DFT results

[DFT (PBEsol)] ordered Cd0.25Hg0.25Zn0.5Te [R3m], +2.25% (0001) biaxial strain, out-of-plane dimension fixed: mean nearest-neighbor separation = 2.723 angstrom, minimum first-shell coordination distance d_min of Cd = 2.813 angstrom, maximum first-shell bond length around cadmium = 2.835 angstrom